Relaxed structures from a DFT study of NH adsorbed on Ru(10-15) precovered with 8.9 NH per nm²

They can include metastable forms and reference structures, such as a clean host or a free molecule. Learned potentials proposed many of the starting structures, and made any amorphous part.

A slab (H13N13Ru80), relaxed in rev-vdW-DF2 with the first 40 atoms held:
106
Lattice="12.5651 0 0 -1.1695 10.7792 0 0 0 22.5" pbc="T T F"
Ru 6.883 0.747 6
Ru 6.591 3.442 6
Ru 6.299 6.136 6
Ru 6.006 8.831 6
Ru 0.308 0.034 6.134
Ru 0.016 2.728 6.134
Ru -0.276 5.423 6.134
Ru -0.569 8.118 6.134
Ru 4.544 1.856 6.804
Ru 4.252 4.551 6.804
Ru 3.96 7.246 6.804
Ru 3.667 9.941 6.804
Ru 10.535 1.143 6.937
Ru 10.242 3.838 6.937
Ru 9.95 6.533 6.937
Ru 9.657 9.227 6.937
Ru 2.498 0.271 7.607
Ru 2.205 2.966 7.607
Ru 1.913 5.661 7.607
Ru 1.621 8.355 7.607
Ru 8.196 2.252 7.741
Ru 7.903 4.947 7.741
Ru 7.611 7.642 7.741
Ru 7.318 10.337 7.741
Ru 0.159 1.381 8.411
Ru -0.134 4.075 8.411
Ru -0.426 6.77 8.411
Ru -0.718 9.465 8.411
Ru 6.149 0.667 8.544
Ru 5.857 3.362 8.544
Ru 5.564 6.057 8.544
Ru 5.272 8.752 8.544
Ru 10.385 2.49 9.214
Ru 10.092 5.185 9.214
Ru 9.8 7.88 9.214
Ru 9.508 10.574 9.214
Ru 3.81 1.777 9.348
Ru 3.518 4.471 9.348
Ru 3.225 7.166 9.348
Ru 2.933 9.861 9.348
Ru 8.358 0.903 10
Ru 8.047 3.603 9.984
Ru 7.777 6.301 10.002
Ru 7.468 8.992 10.017
Ru 1.749 0.181 10.122
Ru 1.453 2.897 10.107
Ru 1.183 5.572 10.099
Ru 0.892 8.293 10.12
Ru 5.978 2.02 10.768
Ru 5.684 4.701 10.764
Ru 5.414 7.425 10.791
Ru 5.125 10.097 10.785
Ru 11.974 1.302 10.925
Ru 11.707 3.99 10.927
Ru 11.381 6.689 10.924
Ru 11.109 9.392 10.944
Ru 3.911 0.492 11.573
Ru 3.578 3.113 11.555
Ru 3.323 5.816 11.63
Ru 3.038 8.498 11.644
Ru 9.676 2.405 11.886
Ru 9.373 5.125 11.888
Ru 9.087 7.776 11.86
Ru 8.794 10.529 11.854
Ru 1.414 4.241 12.327
Ru 1.038 6.899 12.332
Ru 1.69 1.556 12.362
Ru 7.251 3.509 12.448
Ru 0.877 9.632 12.407
Ru 7.451 0.86 12.517
Ru 6.881 6.141 12.512
Ru 6.576 8.922 12.667
N 8.434 9.102 13.213
Ru 12.226 0.018 13.258
Ru 5.278 1.943 13.31
Ru 11.961 2.611 13.274
N 9.006 3.704 13.278
Ru 4.973 4.643 13.303
Ru 11.644 5.394 13.277
Ru 4.782 7.239 13.345
Ru 11.353 7.988 13.266
N 10.404 1.128 13.371
N 9.814 6.521 13.381
Ru 4.386 10.096 13.384
N 2.545 9.221 13.537
N 0.374 4.13 14.043
N -0.28 9.513 14.063
H 9.857 1.074 14.239
N 0.768 1.438 14.156
H 9.408 3.748 14.226
H 9.267 6.459 14.248
N 0.163 6.831 14.179
H 8.819 9.148 14.168
N 6.536 0.776 14.343
H 2.398 8.504 14.267
N 5.99 6.001 14.363
N 5.494 8.761 14.411
N 4.873 3.259 14.67
H 0.87 4.175 14.94
H 0.203 9.566 14.967
H 1.195 1.481 15.089
H 0.517 6.844 15.143
H 6.875 0.762 15.312
H 6.303 6.055 15.339
H 5.843 8.769 15.376
H 5.42 3.331 15.542

A slab (H13N13Ru80), relaxed in rev-vdW-DF2 with the first 40 atoms held:
106
Lattice="12.5651 0 0 -1.1695 10.7792 0 0 0 22.5" pbc="T T F"
Ru 6.883 0.747 6
Ru 6.591 3.442 6
Ru 6.299 6.136 6
Ru 6.006 8.831 6
Ru 0.308 0.034 6.134
Ru 0.016 2.728 6.134
Ru -0.276 5.423 6.134
Ru -0.569 8.118 6.134
Ru 4.544 1.856 6.804
Ru 4.252 4.551 6.804
Ru 3.96 7.246 6.804
Ru 3.667 9.941 6.804
Ru 10.535 1.143 6.937
Ru 10.242 3.838 6.937
Ru 9.95 6.533 6.937
Ru 9.657 9.227 6.937
Ru 2.498 0.271 7.607
Ru 2.205 2.966 7.607
Ru 1.913 5.661 7.607
Ru 1.621 8.355 7.607
Ru 8.196 2.252 7.741
Ru 7.903 4.947 7.741
Ru 7.611 7.642 7.741
Ru 7.318 10.337 7.741
Ru 0.159 1.381 8.411
Ru -0.134 4.075 8.411
Ru -0.426 6.77 8.411
Ru -0.718 9.465 8.411
Ru 6.149 0.667 8.544
Ru 5.857 3.362 8.544
Ru 5.564 6.057 8.544
Ru 5.272 8.752 8.544
Ru 10.385 2.49 9.214
Ru 10.092 5.185 9.214
Ru 9.8 7.88 9.214
Ru 9.508 10.574 9.214
Ru 3.81 1.777 9.348
Ru 3.518 4.471 9.348
Ru 3.225 7.166 9.348
Ru 2.933 9.861 9.348
Ru 8.343 0.904 10.024
Ru 8.048 3.599 10.005
Ru 7.758 6.295 10.024
Ru 7.445 8.987 9.999
Ru 1.801 0.195 10.118
Ru 1.506 2.894 10.114
Ru 1.215 5.581 10.115
Ru 0.923 8.281 10.117
Ru 6.004 2.014 10.802
Ru 5.708 4.709 10.804
Ru 5.417 7.399 10.797
Ru 5.123 10.104 10.796
Ru 11.953 1.291 10.9
Ru 11.66 3.991 10.901
Ru 11.367 6.691 10.9
Ru 11.108 9.385 10.883
Ru 3.865 0.424 11.703
Ru 9.677 2.407 11.705
Ru 3.577 3.115 11.69
Ru 9.383 5.114 11.705
Ru 3.284 5.803 11.697
Ru 9.118 7.781 11.739
Ru 2.986 8.503 11.699
Ru 8.821 10.524 11.739
Ru 1.504 1.531 12.325
Ru 1.204 4.22 12.345
Ru 0.92 6.912 12.325
Ru 0.641 9.613 12.346
Ru 6.772 8.913 12.547
Ru 7.699 0.843 12.567
Ru 7.422 3.532 12.565
Ru 7.116 6.216 12.567
Ru 11.832 2.637 13.199
Ru 11.539 5.351 13.199
Ru 11.265 8.061 13.27
N 9.436 9.203 13.252
Ru 10.977 10.711 13.271
Ru 5.323 1.946 13.449
Ru 4.72 7.325 13.434
Ru 4.427 10.025 13.435
Ru 5.032 4.631 13.45
N 4.072 0.45 13.719
N 3.778 3.137 13.705
N 3.486 5.821 13.715
N 3.186 8.524 13.712
N 7.241 2.154 13.983
N 6.95 4.839 13.985
N 6.627 7.529 13.978
N 6.333 10.235 13.977
N 0.549 1.427 14.125
N 0.201 4.111 14.149
N -0.034 6.808 14.125
H 8.885 9.142 14.116
N -0.266 9.514 14.204
H 2.975 3.051 14.34
H 2.682 5.726 14.349
H 2.383 8.44 14.348
H 3.267 0.368 14.354
H 7.635 2.203 14.929
H 7.347 4.877 14.93
H 6.983 7.569 14.94
H 6.689 10.271 14.94
H 0.854 1.442 15.106
H 0.495 4.144 15.134
H 0.267 6.859 15.106
H 0.019 9.545 15.191

A slab (H13N13Ru80), relaxed in rev-vdW-DF2 with the first 40 atoms held:
106
Lattice="12.5651 0 0 -1.1695 10.7792 0 0 0 22.5" pbc="T T F"
Ru 6.883 0.747 6
Ru 6.591 3.442 6
Ru 6.299 6.136 6
Ru 6.006 8.831 6
Ru 0.308 0.034 6.134
Ru 0.016 2.728 6.134
Ru -0.276 5.423 6.134
Ru -0.569 8.118 6.134
Ru 4.544 1.856 6.804
Ru 4.252 4.551 6.804
Ru 3.96 7.246 6.804
Ru 3.667 9.941 6.804
Ru 10.535 1.143 6.937
Ru 10.242 3.838 6.937
Ru 9.95 6.533 6.937
Ru 9.657 9.227 6.937
Ru 2.498 0.271 7.607
Ru 2.205 2.966 7.607
Ru 1.913 5.661 7.607
Ru 1.621 8.355 7.607
Ru 8.196 2.252 7.741
Ru 7.903 4.947 7.741
Ru 7.611 7.642 7.741
Ru 7.318 10.337 7.741
Ru 0.159 1.381 8.411
Ru -0.134 4.075 8.411
Ru -0.426 6.77 8.411
Ru -0.718 9.465 8.411
Ru 6.149 0.667 8.544
Ru 5.857 3.362 8.544
Ru 5.564 6.057 8.544
Ru 5.272 8.752 8.544
Ru 10.385 2.49 9.214
Ru 10.092 5.185 9.214
Ru 9.8 7.88 9.214
Ru 9.508 10.574 9.214
Ru 3.81 1.777 9.348
Ru 3.518 4.471 9.348
Ru 3.225 7.166 9.348
Ru 2.933 9.861 9.348
Ru 8.337 0.903 9.986
Ru 8.071 3.601 10.003
Ru 7.767 6.296 10.008
Ru 7.477 8.982 10.011
Ru 1.753 0.206 10.101
Ru 1.471 2.878 10.11
Ru 1.168 5.587 10.121
Ru 0.888 8.259 10.118
Ru 5.976 2.003 10.763
Ru 5.707 4.719 10.784
Ru 5.413 7.387 10.788
Ru 5.094 10.091 10.778
Ru 12.001 1.304 10.926
Ru 11.684 3.991 10.926
Ru 11.408 6.687 10.945
Ru 11.091 9.384 10.925
Ru 3.874 0.408 11.562
Ru 3.617 3.121 11.616
Ru 3.334 5.761 11.558
Ru 3.038 8.547 11.642
Ru 9.667 2.425 11.893
Ru 9.397 5.073 11.855
Ru 9.089 7.83 11.853
Ru 8.785 10.478 11.888
Ru 1.712 1.544 12.328
Ru 0.741 9.658 12.333
Ru 1.395 4.24 12.363
Ru 1.179 6.95 12.409
Ru 7.537 0.813 12.453
Ru 7.166 3.447 12.518
Ru 6.568 8.917 12.535
Ru 6.898 6.199 12.618
N 8.741 6.398 13.207
N 9.294 1.005 13.28
Ru 5.256 1.963 13.306
Ru 11.95 2.712 13.273
Ru 5.047 4.59 13.341
Ru 11.662 5.301 13.256
Ru 11.342 8.107 13.268
Ru 4.456 10.068 13.334
Ru 11.065 10.701 13.276
N 10.116 3.826 13.377
Ru 4.694 7.358 13.398
N 9.524 9.208 13.378
N 2.7 7.745 13.548
N 0.664 1.435 14.039
N 0.02 6.821 14.062
H 9.692 1.051 14.229
H 9.569 3.77 14.245
N 0.475 4.149 14.163
H 9.115 6.447 14.167
H 8.976 9.149 14.245
N -0.129 9.537 14.176
H 2.371 8.422 14.256
N 6.253 3.331 14.358
N 5.853 6.098 14.37
N 5.646 8.873 14.39
N 5.204 0.6 14.697
H 1.159 1.484 14.936
H 0.502 6.875 14.966
H 0.876 4.206 15.107
H 0.236 9.608 15.134
H 6.563 3.377 15.335
H 6.22 6.144 15.327
H 5.979 8.893 15.361
H 5.761 0.709 15.558

A slab (H13N13Ru80), relaxed in rev-vdW-DF2 with the first 40 atoms held:
106
Lattice="12.5651 0 0 -1.1695 10.7792 0 0 0 22.5" pbc="T T F"
Ru 6.883 0.747 6
Ru 6.591 3.442 6
Ru 6.299 6.136 6
Ru 6.006 8.831 6
Ru 0.308 0.034 6.134
Ru 0.016 2.728 6.134
Ru -0.276 5.423 6.134
Ru -0.569 8.118 6.134
Ru 4.544 1.856 6.804
Ru 4.252 4.551 6.804
Ru 3.96 7.246 6.804
Ru 3.667 9.941 6.804
Ru 10.535 1.143 6.937
Ru 10.242 3.838 6.937
Ru 9.95 6.533 6.937
Ru 9.657 9.227 6.937
Ru 2.498 0.271 7.607
Ru 2.205 2.966 7.607
Ru 1.913 5.661 7.607
Ru 1.621 8.355 7.607
Ru 8.196 2.252 7.741
Ru 7.903 4.947 7.741
Ru 7.611 7.642 7.741
Ru 7.318 10.337 7.741
Ru 0.159 1.381 8.411
Ru -0.134 4.075 8.411
Ru -0.426 6.77 8.411
Ru -0.718 9.465 8.411
Ru 6.149 0.667 8.544
Ru 5.857 3.362 8.544
Ru 5.564 6.057 8.544
Ru 5.272 8.752 8.544
Ru 10.385 2.49 9.214
Ru 10.092 5.185 9.214
Ru 9.8 7.88 9.214
Ru 9.508 10.574 9.214
Ru 3.81 1.777 9.348
Ru 3.518 4.471 9.348
Ru 3.225 7.166 9.348
Ru 2.933 9.861 9.348
Ru 8.361 0.902 10.004
Ru 8.051 3.6 10.002
Ru 7.77 6.293 10.008
Ru 7.465 8.988 9.999
Ru 1.769 0.183 10.109
Ru 1.458 2.894 10.123
Ru 1.183 5.565 10.116
Ru 0.882 8.29 10.101
Ru 5.982 2.016 10.784
Ru 5.685 4.694 10.783
Ru 5.39 7.4 10.786
Ru 5.106 10.086 10.77
Ru 11.98 1.296 10.922
Ru 11.7 3.992 10.942
Ru 11.388 6.688 10.924
Ru 11.123 9.389 10.929
Ru 3.622 3.065 11.545
Ru 3.93 0.435 11.627
Ru 3.007 8.492 11.575
Ru 3.357 5.854 11.661
Ru 9.693 2.383 11.868
Ru 9.379 5.125 11.875
Ru 9.085 7.782 11.879
Ru 8.8 10.51 11.881
Ru 1.039 6.965 12.338
Ru 0.838 9.63 12.325
Ru 1.686 1.548 12.354
Ru 1.459 4.252 12.405
Ru 7.432 0.793 12.524
Ru 7.25 3.509 12.477
Ru 6.851 6.167 12.53
Ru 6.657 8.901 12.482
Ru 12.247 0.018 13.271
Ru 11.959 2.607 13.255
N 9.023 3.697 13.251
Ru 11.636 5.415 13.269
Ru 11.362 8.009 13.272
N 8.43 9.092 13.265
Ru 4.418 10.046 13.334
N 10.41 1.125 13.375
Ru 5.339 1.935 13.367
Ru 4.982 4.643 13.376
N 9.816 6.519 13.377
Ru 4.784 7.358 13.367
N 2.963 5.069 13.52
N -0.207 9.522 14.037
N 0.309 4.127 14.066
H 9.864 1.071 14.243
N 0.775 1.455 14.156
H 9.426 3.736 14.199
H 9.271 6.46 14.246
N 0.162 6.845 14.178
H 8.832 9.141 14.213
H 2.654 5.693 14.283
N 6.554 0.689 14.379
N 5.981 6.102 14.393
N 4.408 8.685 14.728
N 5.075 3.223 14.755
H 0.282 9.569 14.937
H 0.792 4.178 14.97
H 1.193 1.516 15.092
H 0.526 6.918 15.136
H 6.881 0.712 15.352
H 6.334 6.118 15.357
H 5.678 3.318 15.584
H 4.965 8.792 15.589

A slab (H13N13Ru80), relaxed in rev-vdW-DF2 with the first 40 atoms held:
106
Lattice="12.5651 0 0 -1.1695 10.7792 0 0 0 22.5" pbc="T T F"
Ru 6.883 0.747 6
Ru 6.591 3.442 6
Ru 6.299 6.136 6
Ru 6.006 8.831 6
Ru 0.308 0.034 6.134
Ru 0.016 2.728 6.134
Ru -0.276 5.423 6.134
Ru -0.569 8.118 6.134
Ru 4.544 1.856 6.804
Ru 4.252 4.551 6.804
Ru 3.96 7.246 6.804
Ru 3.667 9.941 6.804
Ru 10.535 1.143 6.937
Ru 10.242 3.838 6.937
Ru 9.95 6.533 6.937
Ru 9.657 9.227 6.937
Ru 2.498 0.271 7.607
Ru 2.205 2.966 7.607
Ru 1.913 5.661 7.607
Ru 1.621 8.355 7.607
Ru 8.196 2.252 7.741
Ru 7.903 4.947 7.741
Ru 7.611 7.642 7.741
Ru 7.318 10.337 7.741
Ru 0.159 1.381 8.411
Ru -0.134 4.075 8.411
Ru -0.426 6.77 8.411
Ru -0.718 9.465 8.411
Ru 6.149 0.667 8.544
Ru 5.857 3.362 8.544
Ru 5.564 6.057 8.544
Ru 5.272 8.752 8.544
Ru 10.385 2.49 9.214
Ru 10.092 5.185 9.214
Ru 9.8 7.88 9.214
Ru 9.508 10.574 9.214
Ru 3.81 1.777 9.348
Ru 3.518 4.471 9.348
Ru 3.225 7.166 9.348
Ru 2.933 9.861 9.348
Ru 8.342 0.904 9.999
Ru 8.068 3.597 10.004
Ru 7.759 6.295 10.002
Ru 7.477 8.988 10.008
Ru 1.759 0.206 10.101
Ru 1.477 2.878 10.109
Ru 1.166 5.589 10.123
Ru 0.89 8.26 10.116
Ru 5.983 2.002 10.77
Ru 5.69 4.711 10.784
Ru 5.393 7.388 10.783
Ru 5.097 10.095 10.786
Ru 12 1.304 10.929
Ru 11.688 3.991 10.922
Ru 11.408 6.687 10.942
Ru 11.096 9.383 10.924
Ru 3.33 5.759 11.545
Ru 3.884 0.408 11.575
Ru 3.638 3.13 11.627
Ru 3.064 8.549 11.661
Ru 9.677 2.426 11.881
Ru 9.4 5.078 11.868
Ru 9.086 7.82 11.875
Ru 8.793 10.477 11.879
Ru 1.715 1.546 12.325
Ru 0.746 9.66 12.338
Ru 1.394 4.243 12.354
Ru 1.167 6.946 12.405
Ru 7.535 0.817 12.482
Ru 7.139 3.488 12.524
Ru 6.957 6.204 12.477
Ru 6.559 8.862 12.53
N 9.307 1.008 13.265
Ru 5.295 1.962 13.334
Ru 11.954 2.713 13.271
Ru 11.666 5.302 13.255
N 8.731 6.391 13.251
Ru 11.343 8.109 13.269
Ru 11.069 10.704 13.272
N 10.118 3.82 13.375
Ru 5.047 4.63 13.367
Ru 4.69 7.337 13.376
N 9.523 9.213 13.377
Ru 4.492 10.053 13.367
N 2.67 7.764 13.52
N 0.67 1.437 14.037
N 0.017 6.821 14.066
H 9.708 1.057 14.213
H 9.571 3.766 14.243
N 0.483 4.149 14.156
H 9.133 6.431 14.199
H 8.979 9.155 14.246
N -0.131 9.539 14.178
H 2.361 8.388 14.283
N 6.262 3.383 14.379
N 5.688 8.797 14.393
N 5.285 0.601 14.728
N 4.782 5.918 14.755
H 1.159 1.485 14.937
H 0.5 6.872 14.97
H 0.901 4.211 15.092
H 0.233 9.613 15.136
H 6.588 3.407 15.353
H 6.041 8.813 15.357
H 5.841 0.708 15.589
H 5.386 6.013 15.584

A slab (H13N13Ru80), relaxed in rev-vdW-DF2 with the first 40 atoms held:
106
Lattice="12.5651 0 0 -1.1695 10.7792 0 0 0 22.5" pbc="T T F"
Ru 6.883 0.747 6
Ru 6.591 3.442 6
Ru 6.299 6.136 6
Ru 6.006 8.831 6
Ru 0.308 0.034 6.134
Ru 0.016 2.728 6.134
Ru -0.276 5.423 6.134
Ru -0.569 8.118 6.134
Ru 4.544 1.856 6.804
Ru 4.252 4.551 6.804
Ru 3.96 7.246 6.804
Ru 3.667 9.941 6.804
Ru 10.535 1.143 6.937
Ru 10.242 3.838 6.937
Ru 9.95 6.533 6.937
Ru 9.657 9.227 6.937
Ru 2.498 0.271 7.607
Ru 2.205 2.966 7.607
Ru 1.913 5.661 7.607
Ru 1.621 8.355 7.607
Ru 8.196 2.252 7.741
Ru 7.903 4.947 7.741
Ru 7.611 7.642 7.741
Ru 7.318 10.337 7.741
Ru 0.159 1.381 8.411
Ru -0.134 4.075 8.411
Ru -0.426 6.77 8.411
Ru -0.718 9.465 8.411
Ru 6.149 0.667 8.544
Ru 5.857 3.362 8.544
Ru 5.564 6.057 8.544
Ru 5.272 8.752 8.544
Ru 10.385 2.49 9.214
Ru 10.092 5.185 9.214
Ru 9.8 7.88 9.214
Ru 9.508 10.574 9.214
Ru 3.81 1.777 9.348
Ru 3.518 4.471 9.348
Ru 3.225 7.166 9.348
Ru 2.933 9.861 9.348
Ru 8.327 0.903 10.022
Ru 8.056 3.606 10.045
Ru 7.744 6.293 10.004
Ru 7.471 8.985 10.046
Ru 1.8 0.193 10.111
Ru 1.507 2.894 10.112
Ru 1.215 5.586 10.112
Ru 0.923 8.28 10.113
Ru 5.998 2.02 10.799
Ru 5.712 4.705 10.796
Ru 5.412 7.408 10.798
Ru 5.123 10.095 10.798
Ru 11.967 1.299 10.904
Ru 11.663 3.982 10.917
Ru 11.403 6.691 10.883
Ru 11.076 9.391 10.917
Ru 3.863 0.417 11.676
Ru 9.669 2.422 11.706
Ru 3.57 3.115 11.689
Ru 3.279 5.81 11.694
Ru 2.988 8.502 11.705
Ru 8.794 10.487 11.706
Ru 9.418 5.091 11.752
Ru 9.12 7.825 11.753
Ru 1.516 1.527 12.297
Ru 1.23 4.207 12.311
Ru 0.939 6.918 12.343
Ru 0.642 9.629 12.311
Ru 7.643 0.829 12.56
Ru 7.387 3.529 12.576
Ru 7.059 6.219 12.556
Ru 6.799 8.918 12.578
Ru 11.818 2.615 13.195
Ru 10.934 10.76 13.196
N 10.415 1.13 13.325
Ru 11.595 5.359 13.286
N 9.764 6.512 13.264
Ru 11.305 8.031 13.285
Ru 5.295 1.938 13.444
Ru 4.998 4.63 13.434
Ru 4.709 7.325 13.434
Ru 4.413 10.026 13.436
N 4.04 0.446 13.698
N 3.755 3.127 13.715
N 3.466 5.828 13.713
N 3.18 8.524 13.729
N 7.202 2.147 13.989
N 6.905 4.839 13.989
N 6.614 7.533 13.991
N 6.321 10.229 13.992
H 9.806 1.063 14.149
N 0.306 4.024 14.105
H 9.213 6.452 14.129
N -0.301 9.609 14.105
N 0.065 6.823 14.214
H 3.246 0.357 14.346
H 2.66 5.748 14.347
H 2.963 3.045 14.367
H 2.378 8.43 14.364
H 7.553 2.182 14.953
H 7.261 4.886 14.951
H 6.975 7.565 14.951
H 6.675 10.272 14.955
H 0.64 4.08 15.074
H 0.038 9.624 15.073
H 0.385 6.858 15.192

A slab (H12N12Ru80), relaxed in rev-vdW-DF2 with the first 40 atoms held:
104
Lattice="12.5651 0 0 -1.1695 10.7792 0 0 0 22.5" pbc="T T F"
Ru 6.883 0.747 6
Ru 6.591 3.442 6
Ru 6.299 6.136 6
Ru 6.006 8.831 6
Ru 0.308 0.034 6.134
Ru 0.016 2.728 6.134
Ru -0.276 5.423 6.134
Ru -0.569 8.118 6.134
Ru 4.544 1.856 6.804
Ru 4.252 4.551 6.804
Ru 3.96 7.246 6.804
Ru 3.667 9.941 6.804
Ru 10.535 1.143 6.937
Ru 10.242 3.838 6.937
Ru 9.95 6.533 6.937
Ru 9.657 9.227 6.937
Ru 2.498 0.271 7.607
Ru 2.205 2.966 7.607
Ru 1.913 5.661 7.607
Ru 1.621 8.355 7.607
Ru 8.196 2.252 7.741
Ru 7.903 4.947 7.741
Ru 7.611 7.642 7.741
Ru 7.318 10.337 7.741
Ru 0.159 1.381 8.411
Ru -0.134 4.075 8.411
Ru -0.426 6.77 8.411
Ru -0.718 9.465 8.411
Ru 6.149 0.667 8.544
Ru 5.857 3.362 8.544
Ru 5.564 6.057 8.544
Ru 5.272 8.752 8.544
Ru 10.385 2.49 9.214
Ru 10.092 5.185 9.214
Ru 9.8 7.88 9.214
Ru 9.508 10.574 9.214
Ru 3.81 1.777 9.348
Ru 3.518 4.471 9.348
Ru 3.225 7.166 9.348
Ru 2.933 9.861 9.348
Ru 8.326 0.901 10.021
Ru 7.742 6.295 10.008
Ru 7.469 8.986 10.046
Ru 1.796 0.198 10.112
Ru 1.504 2.889 10.114
Ru 8.062 3.601 10.051
Ru 1.21 5.586 10.102
Ru 0.922 8.275 10.117
Ru 5.996 2.021 10.797
Ru 5.714 4.706 10.794
Ru 5.412 7.408 10.797
Ru 5.12 10.094 10.798
Ru 11.977 1.292 10.902
Ru 11.681 3.984 10.933
Ru 11.405 6.696 10.875
Ru 11.071 9.391 10.918
Ru 3.862 0.414 11.683
Ru 9.666 2.41 11.725
Ru 3.584 3.108 11.678
Ru 3.285 5.816 11.683
Ru 2.989 8.506 11.703
Ru 8.79 10.493 11.712
Ru 9.393 5.094 11.754
Ru 9.115 7.829 11.76
Ru 1.491 1.569 12.319
Ru 1.253 4.199 12.293
Ru 0.937 6.881 12.342
Ru 0.641 9.628 12.311
Ru 7.637 0.83 12.559
Ru 7.389 3.529 12.575
Ru 7.052 6.217 12.556
Ru 6.795 8.919 12.578
Ru 11.85 2.661 13.1
Ru 11.58 5.331 13.134
Ru 10.935 10.763 13.203
N 9.738 6.518 13.275
Ru 11.307 7.995 13.282
N 10.428 1.159 13.357
Ru 5.283 1.937 13.445
Ru 4.992 4.629 13.437
Ru 4.697 7.325 13.44
Ru 4.407 10.023 13.451
N 4.033 0.441 13.702
N 3.74 3.133 13.711
N 3.452 5.822 13.707
N 3.166 8.524 13.725
N 7.193 2.146 13.986
N 6.899 4.838 13.987
N 6.604 7.532 13.987
N 6.318 10.23 13.991
N -0.305 9.58 14.093
H 9.835 1.069 14.191
H 9.202 6.459 14.15
N 0.061 6.704 14.193
H 3.238 0.356 14.35
H 2.944 3.047 14.361
H 2.656 5.743 14.354
H 2.365 8.428 14.361
H 6.962 7.563 14.949
H 7.542 2.178 14.951
H 7.25 4.884 14.95
H 6.674 10.274 14.952
H 0.04 9.601 15.059
H 0.388 6.724 15.167
